{"compound": "LiGe2P3", "space_group": "No. 9", "method": "DFT-PBEsol", "remark": "doubtful: it relaxed to a cell whose proportions differ from the given one's by over 8%", "orientationally averaged effective hole mass (harmonic average) [mₑ]": 0.250, "energy relative to the ordered Imm2 structure [meV/atom]": -6.131}
{"compound": "LiNbO3-type TiFeO3", "method": "DFT-HSE06", "maximum local spin moment [μ_B]": 3.710, "experiment": "TiFeO3 (ilmenite, R-3): ordered moment 4 μB (for Fe)"}
{"compound": "wurtz-stannite AgCd2GaS4", "system": "-1.5% biaxial strain parallel to (001)", "method": "PBEsol+D3(BJ)", "me* [mₑ]": 0.13}
{"compound": "InAl3Sb4", "space_group": "Fmmm", "method": "DFT-HSE06", "electronic DOS in a window of about ±0.2 eV centered on the Fermi energy [states/eV per atom]": 0.420}
{"compound": "MnCo3", "space_group": "No. 194", "method": "DFT-PBEsol", "unit-cell edge length a [Å]": 4.864, "unit-cell edge length c [Å]": 3.896, "ρ [g/cc]": 9.641, "average nearest-neighbor distance ⟨dNN⟩ [Å]": 2.398, "shortest bond length from Mn to its first coordination sphere [Å]": 2.398, "maximum first-shell Mn–neighbour separation r_max [Å]": 2.432}
{"compound": "UPt2In", "space_group": "I4/mmm", "system": "+1% biaxial strain in the (001) plane", "method": "LDA (VWN)", "electronic DOS in a window of about ±0.4 eV centered on the Fermi energy [states/eV per atom]": 1.794, "maximum local spin moment [μ_B]": 1.333}
{"compound": "HfTiZr2O2", "space_group": "No. 6", "system": "ordered, space group Pm, 62% unlike pairs", "method": "EV93", "electronic DOS in a window of about ±0.4 eV centered on the Fermi energy [states/eV per atom]": 0.358}
{"compound": "Mn2Co4AlSn", "space_group": "No. 166", "method": "optB88-vdW", "electronic DOS in a window of about ±0.2 eV centered on the Fermi energy [states/eV per atom]": 0.425, "near-EF spin polarization [%]": 82.15, "maximum local spin moment [μ_B]": 2.881}
{"compound": "Sc6CN2", "space_group": "No. 12", "method": "DFT-HSE06", "formation energy [eV/atom]": -1.14}
{"compound": "C6H8N2Se2", "space_group": "No. 14", "method": "HSE06+D3(BJ)", "remark": "doubtful: the k-mesh, or the interpolation on it, may be too coarse", "computed band gap Eg [eV]": 0.00}
{"compound": "Zr5NbC5", "space_group": "No. 12", "system": "uniaxial strain ε = +1.5% along [001]", "method": "HSEsol", "electronic DOS in a window of about ±0.4 eV centered on the Fermi energy [states/eV per atom]": 0.254, "energy relative to the unstrained structure [meV/atom]": 3.540, "longitudinal stress in uniaxial tension (+) or compression (−) [GPa]": 5.667}
{"compound": "NaBeAs", "space_group": "No. 194", "system": "+1% biaxial strain parallel to (10-10)", "method": "DFT-HSE06", "computed band gap Eg [eV]": 1.95}